DFT results

## Sr$_{3}$Sc$_{2}$O$_{7}$ (strontium scandium oxide) (I4/mmm)
SCAN+rVV10 results
remark: doubtful: the average over energy may be far from the value at the Fermi level itself, and can even change the other way
density of electronic states g(E) within roughly 0.4 eV on either side of the Fermi level: 0.904 states/eV per atom

## AlGa$_{6}$AsSb$_{6}$ (R3m), (0001) biaxial strain, ε = -1%
DFT-PBEsol results
density of electronic states g(E) within roughly 0.4 eV on either side of the Fermi level: 0.050 states/eV per atom
strain-induced change in total energy: 2.276 meV/atom
average of the two in-plane principal stresses (tension taken as positive): -1.247 GPa